1. Zr3Sc3Ru2Pd4 (I4/mmm): GGA-PBEsol average DOS within approximately ±0.4 eV of the Fermi level 0.682 states/eV per atom
2. ScW2B6 (P6/mmm): r²SCAN average volume per atom 9 Å³/atom